DFT results

Task: estimate the HSE06 result for In vacancy in Sr2InTaO6 (space group P21/c).
Answer: (3+/+) thermodynamic transition level above the valence band edge 1.18 eV

Q: What does DD-RSH-CAM give for the H_i defect in Ga4AlSb5 (space group #160)?
A: The (+/-) thermodynamic transition level above the valence band edge is 0.32 eV and the (+/-) thermodynamic transition level below the conduction band edge is 0.75 eV.